Simulation summary

1. Σ9 (7 7 10)/(-1 -1 14)[1-10] asymmetric tilt grain boundary in bcc W: DFT (r2SCAN) shortest W-W distance 2.48 Å